{"formula": "amorphous InGaZnO4 cooled from the melt at 3 K/ps", "case": "Ga atom (neighbours O at 1.81, 1.86, 1.88 and 1.90 Å; H at 2.10 Å; nearest metal Zn at 2.97 Å; 2.1 Å from the defect) at interstitial H (charge 0; as H on metal; nearest metals Zn at 1.7 Å, Ga at 2.1 Å, Zn at 2.8 Å, Ga at 3.2 Å and In at 3.4 Å)", "xc": "r²SCAN", "remark": "a learned potential made the glass; this form is never the stable one in HSE06", "local s spin magnetization inside the PAW sphere [electrons]": -0.005, "p component of the local spin magnetization in the PAW sphere [electrons]": -0.007, "net spin of d character in the atom's projector augmented-wave sphere [electrons]": 0.006}